Simulation summary

Within r²SCAN+rVV10, corundum-type Mg4O9Ta2 is found to have a heat of formation of -3.14 eV/atom.